Calculated properties

| formula | case | method | remark | instantaneous force on the projectile [eV/Å] | distance between the projectile and the nearest Si atom [Å] | E_kin,proj [eV] |
|---|---|---|---|---|---|---|
| CH3-terminated Si(111) | one impact of a neutral 50 eV Ar atom, incident along the normal, on a line that passes 1.03 Å from H 2.3 Å above the top and 1.30 Å from H 2.3 Å above the top, slab at 0 K, at the moment of the greatest force on the projectile | r2SCAN molecular dynamics | one trajectory, not a mean | 40.5 | 1.52 | 10.76 |
| amorphous SiO2 with 4.1 Si-CH3 per nm² | one impact of a neutral 25 eV H atom, incident along the normal, on a line that passes 0.98 Å from H 1.2 Å above the top and 1.54 Å from H 1.4 Å above the top, slab at 0 K, at the moment of the greatest force on the projectile | r2SCAN molecular dynamics | one trajectory, not a mean; a learned potential made the glass | 29.7 | 0.97 | 13.88 |